Simulation summary

Task: estimate the DFT-PBEsol result for the band of the umbrella of CH3 bonded to Si (3 modes per cell) at the reacting site after the step O-H* + SiMe3(NMe2) → O-SiMe3* + HNMe2 on OH-terminated 4H-SiC(0001) (one OH per surface Si atom) (slab model with a cell area of 1.0 nm²) (remark: not checked against measurements; an idealized termination; the product may have lower forms; rough, from few k-points).
Answer: infrared intensity per cell, sum of the two in-plane polarizations 78 km/mol

Q: What does r2SCAN+rVV10 give for the band of the skeletal bend at C bonded to three C and Hf (mixed with the C-C stretch of CH3 bonded to C; skeletal bend at CH bonded to two C and Hf; the higher in wavenumber of 2 such; 4 modes per cell) at the reacting site after the step N-H* + Hf(MeCp)2Me(OMe) → N-Hf(MeCp)2(OMe)* + CH4 on β-Si₃N₄(0001) with 6.0 NH₂/nm² and 6.0 NH/nm² (slab model with a cell area of 1.5 nm²) (remark: not checked against measurements; the product may have lower forms; less sure, as it couples to atoms that were held)?
A: The per-cell infrared absorption intensity for light polarized normal to the surface is 1.1 km/mol.

Task: estimate the rev-vdW-DF2 result for the band of the wag of NH2 bonded to Ga (mixed with the rock of NH2 bonded to Ga; the highest in wavenumber of 3 such; 6 modes per cell) on (3 NH₂ + NH₃)/GaN(0001) with one adsorbate atop every surface Ga (slab model with a cell area of 1.0 nm²) (remark: not checked against measurements; the slab has an unscreened polarization field).
Answer: per-cell infrared absorption intensity for light polarized normal to the surface 46 km/mol

Q: What does DFT-PBEsol give for the band of the bend of OH bonded to Si (mixed with the Si-O stretch of OH bonded to Si; the lower in wavenumber of 2 such; 3 modes per cell) at the reacting site before the step O-H* + Si(nPr)Cl3 → O-Si(nPr)Cl2* + HCl on (101)-oriented alpha-cristobalite SiO₂ with 4.9 Q3 Si-OH surface sites per nm² (slab model with a cell area of 1.6 nm²) (remark: not checked against measurements)?
A: The per-cell infrared absorption intensity for light polarized normal to the surface is 180 km/mol.

Task: estimate the rev-vdW-DF2 result for the band of the symmetric C-H stretch of CH2 bonded to C and N (2 modes per cell) at the reacting site after the step Ge-H* + Hf(NEtMe)4 → Ge-Hf(NEtMe)3* + HNEtMe on H-terminated Ge(100)-(2×1) (one H per dimer atom) (slab model with a cell area of 1.3 nm²) (remark: not checked against measurements; the product may have lower forms).
Answer: per-cell infrared absorption intensity for light polarized normal to the surface 13 km/mol

Q: What does rev-vdW-DF2 give for the band of the bend of GeH bonded to three Si (2 modes per cell) at the reacting site before the step H* + H* → H2(g) (at neighbouring atoms of two dimers in one row (Si-H and Ge-H)) on otherwise clean Si(001)-2×1 (2.4 nm² cell) (remark: not checked against measurements)?
A: The per-cell infrared absorption intensity for light polarized normal to the surface is 0.0 km/mol.

Task: estimate the rev-vdW-DF2 result for the band of the Si-Si stretch of SiH3 bonded to Si (mixed with the motion of the slab's own bonds; one mode per cell) at the reacting site after the step SiH4(g) → SiH3* + H* (at the two atoms of one dimer (bare Si and bare Si)) on clean Si0.5Ge0.5(001)-2×1 (slab model with a cell area of 2.5 nm²) (remark: not checked against measurements; the product may have lower forms).
Answer: per-cell infrared absorption intensity for light polarized normal to the surface 0.2 km/mol

Task: estimate the DFT-PBEsol result for the band of the bend of OH bonded to two Al (mixed with the bend of OH bonded to two Al and Hf; the highest in wavenumber of 4 such; one mode per cell) at the reacting site after the step O-H* + Hf(MeCp)2Me(OMe) → O-Hf(MeCp)2(OMe)* + CH4 on (0001)-oriented α-Al₂O₃ with a hydroxylated surface (15.3 bridging OH sites/nm²) (slab model with a cell area of 1.4 nm²) (remark: not checked against measurements; the product may have lower forms).
Answer: per-cell infrared absorption intensity for light polarized normal to the surface 1.8 km/mol

Task: estimate the r2SCAN+rVV10 result for the band of the bend of OH bonded to Hf (one mode per cell) at the reacting site before the step O-H* + Hf(OMe)4 → O-Hf(OMe)3* + MeOH on hydroxylated m-HfO₂(-111) (2.3 terminal OH and 2.3 μ-OH per nm²) (slab model with a cell area of 1.3 nm²) (remark: not checked against measurements).
Answer: per-cell infrared absorption intensity for light polarized normal to the surface 23 km/mol

Q: What does rev-vdW-DF2 give for the band of the Ru-C stretch of CH bonded to two C and Ru (mixed with the skeletal bend at CH bonded to two C and Ru; the higher in wavenumber of 2 such; one mode per cell) at the reacting site after the step aniline → NHPh* + H* (aniline dissociates at a bond to H) on bare Ru(0001) (1.0 nm² cell) (remark: not checked against measurements; the product may have lower forms)?
A: The per-cell infrared absorption intensity for light polarized normal to the surface is 0.0 km/mol.

Task: estimate the rev-vdW-DF2 result for the band of the antisymmetric Zn-F stretch of F bonded to two Zn (mixed with the antisymmetric Zn-O stretch of O bonded to four Zn; the lower in wavenumber of 2 such; 4 modes per cell) on fluorinated wurtzite ZnO(10-10), with 11.9 F per nm² (1.3 nm² cell) (remark: not checked against measurements; less sure, as it couples to atoms that were held).
Answer: per-cell infrared absorption intensity for light polarized normal to the surface 0.2 km/mol

Task: estimate the DFT-PBEsol result for the band of the bend of NH bonded to Al and N (one mode per cell) at the reacting site after the step N2H4(g) → N2H3* + H* (at two bonded surface atoms (bare Al and bare N)) on clean AlN(10-10) (1.2 nm² cell) (remark: not checked against measurements; the product may have lower forms).
Answer: per-cell infrared absorption intensity for light polarized normal to the surface 1.8 km/mol

Q: What does DFT-PBEsol give for the band of the bend of OH bonded to two In (one mode per cell) at the reacting site before the step O-H* + HfCl4 → O-HfCl3* + HCl on hydroxylated cubic bixbyite In₂O₃(111) at a bridging OH coverage of 3.4 per nm² (slab model with a cell area of 1.8 nm²) (remark: not checked against measurements; rough, from few k-points)?
A: The infrared intensity per cell, sum of the two in-plane polarizations is 51 km/mol.